Computed values

HSE06 hybrid DFT gives BrClCs2I4Pb [I4mm, #107] (remark: doubtful: the cell and its end members may not have kept one structure) an energy of mixing ΔE_mix (reference states: Cs2PbClBr5 and Cs2PbClI5, both in space group I4mm) of 3.048 meV/atom.